Simulation summary

hexagonal Zr3Ti3GaBi2 (space group P-62m), under biaxial strain of +2.4% in the (0001) plane by BLYP → theoretical band-gap energy 0.0 eV
trigonal CoNiCuAl2 (space group P3m1), at p = 3 GPa by HSE06 → theoretical band-gap energy 0.0 eV
triclinic Pt7Ni4 (space group P-1), ε_biax = +2% in the (010) plane, all other strains zero by PBEsol (remark: doubtful) → strain energy Es 17.71 meV atom⁻¹
TaZnAl2 (space group P4/mmm) by HSE12s (remark: without LO-TO splitting) → highest Γ-point phonon frequency 336 cm-1
cubic Rb2CoF6 (space group Fm-3m), under uniaxial strain of -2.4% in the [001] direction by PBEsol → net magnetic moment μ 0.1 Bohr magnetons per atom
GeSi2 (space group P-3m1), +2.4% biaxial strain in the (0001) plane, other dimensions held by Tersoff (force field) → strain energy Es 16.08 meV atom⁻¹, mean biaxial stress (tension positive) 4.890 GPa
Co3Ni2 (space group P4/mmm) by optB88-vdW → net magnetic moment μ 1.2 Bohr magnetons per atom; vs experiment: Co0.6Ni0.4 (alloy, Fm-3m): saturation moment per atom = 1.33 μB
Ga6N2P3As (space group P3m1), +4.5% shear strain between [1-100] and [0001] by optPBE-vdW → strain energy Es 4.942 meV atom⁻¹, tangential stress 1.883 GPa
tetragonal AgScSiSe4 (space group I-4) by r2SCAN-L → mh* (harmonic average over directions) 1.829 m0
triclinic C23H25NO4 (space group P-1), at p = 1 GPa by rVV10 (remark: doubtful: the cell isn't fully relaxed) → theoretical band-gap energy 1.8 eV
tetragonal Re4Fe2CoNi3 (space group P4mm) by PBEsol+DMFT → maximum dynamically screened moment of a d shell in the paramagnetic state 1.738 Bohr magnetons, max. instantaneous d moment 2.236 Bohr magnetons
cubic NiGe (nickel germanide) (space group F-43m) by LDA → formation energy from the elements 0.3 eV/atom